Crystal	Symmetry	System	Method	Remark	Result
PbSn<sub>2</sub>S<sub>2</sub>Se (110) surface	Cmc2<sub>1</sub>	d<sub>slab</sub> = 11.3 Å	LDA	doubtful: the cell's symmetry or starting geometry may have kept it from a lower structure	electron affinity 3.75 eV
Fe<sub>3</sub>Ni<sub>4</sub>Ga intermetallic	I4/mmm	point defect v<sub>Ga</sub> (q = 0), 32-site supercell	PBEsol	-	density of states within about 0.4 eV of the Fermi level 0.824 states/eV per atom; spin polarisation near the Fermi level -44.69 %; net spin moment of the cell 38.77 μB; largest spin moment on one atom 2.679 μB
ordered Sn<sub>0.3125</sub>Ge<sub>0.25</sub>Si<sub>0.4375</sub>	Pm	point defect v<sub>Ge</sub> (q = 0) (site 3 of 4), 32 atoms per supercell, pure elements as reference	PBEsol	-	formation energy 0.36 eV
SrSn<sub>4</sub> intermetallic	Cmcm	(110) surface, d<sub>slab</sub> = 9.1 Å	r2SCAN	-	work function 3.28 eV
cesium strontium bismuth bromide (CsSrBiBr<sub>6</sub>)	P312	(11-20) surface, d<sub>slab</sub> = 7.6 Å	HISS	-	ionization potential 7.23 eV
scandium vanadium oxide (ScVO<sub>3</sub>)	R-3	(10-11) surface, d<sub>slab</sub> = 8.5 Å	AM05	-	density of states within about 0.2 eV of the Fermi level 0.502 states/eV per atom; spin polarisation near the Fermi level 100 %; largest spin moment on one atom 1.875 μB
In<sub>5</sub>NP<sub>3</sub>As	Cm	-	HISS	-	calculated smallest direct gap 0.413 eV
Fe<sub>2</sub>CoPt intermetallic	I-4m2	(100) surface, d<sub>slab</sub> = 3.6 Å	BEEF-vdW	-	magnetic moment 2.05 μB/atom
Ni3Cu	P4/mmm	(110) surface, 8.7 Å film	HSE06	doubtful: the run may have ended in a false, metastable or unconverged electronic or spin state	work function 4.31 eV
SmCoGe	Pnma	(100) surface, 3.6 Å film	PBEsol+SOC	doubtful	magnetic moment 1.68 μB/atom
ordered MoSSe<sub>0.5</sub>Te<sub>0.5</sub>	Pm	two-dimensional (2D) nanosheet, 4-layer stack	r2SCAN+D3(BJ)	doubtful: the gap is so narrow that the bands may be crossed or inverted	calculated smallest direct gap 0.159 eV
TaCuAl<sub>6</sub> intermetallic	P4/mmm	point defect v<sub>Al</sub> (q = 0) (next to 8 Al, 2 Cu and 2 Ta), 32-site supercell	r2SCAN	-	mean outward shift of the defect site's first shell of neighbours -0.040 Å; largest shift of a host atom 0.219 Å
Zr<sub>2</sub>Pd<sub>9</sub>Cu intermetallic	P4/mmm	point defect Y<sub>Zr</sub>, 1 out of 4	r2SCAN+D3(BJ)-ATM	-	substitution energy 0.11 eV
palladium selenide (Pd<sub>3</sub>Se)	Cmcm	-	HISS	-	density of states within about 0.2 eV of the Fermi level 0.201 states/eV per atom
barium strontium cobalt oxide (BaSrCo<sub>3</sub>O<sub>5</sub>)	Imm2	-	rigid-ion Morse (force field)	doubtful: it relaxed to a cell whose proportions differ from the given one's by over 8%	bulk modulus 96 GPa
ordered Ge<sub>0.125</sub>Si<sub>0.875</sub>	I-42m	point defect v<sub>Si</sub> (q = 0) (site 2 of 3), 32-site supercell	LAK	-	calculated gap between filled and empty levels 0.000 eV